HSE06-D3(BJ)//r2SCAN+rVV10 with a ωB97M-V cluster correction run on (100)-oriented Si0.5Ge0.5 with a 2×1 surface whose dimer atoms each carry one Cl, etch step (*Ge)SiCl3 → *GeCl + SiCl2(g) (SiCl2 leaving; once the site has reacted with 2 Cl2), at the Si that starts bonded to Cl at 2.07, Cl at 2.07, Cl at 2.08, Cl at 2.69 and Ge at 2.55 Å, whose 2.07 Å bond breaks, whose 2.55 Å bond breaks, 1.22 nm² cell (remark: r2SCAN+rVV10 missed its lab check on barriers; includes the strain of a crowded layer; one random arrangement of the alloy) finished: energy barrier = 1.20 eV
HSE06-D3(BJ)//r2SCAN+rVV10 with a ωB97M-V cluster correction run on Si(100)-(2×1):H with one H per dimer atom, etch step (*Si)2(*SiH)Si(CH3) + HF(g) → (*Si)2SiF(CH3) + *SiH2 (HF breaking the Si-Si dimer bond), 1.18 nm² surface cell (remark: r2SCAN+rVV10 missed its lab check on barriers) finished: activation energy from the adsorbed state = 1.72 eV, saddle-point energy relative to the separated-reactant asymptote = 1.58 eV, backward activation energy Ea,b = 2.84 eV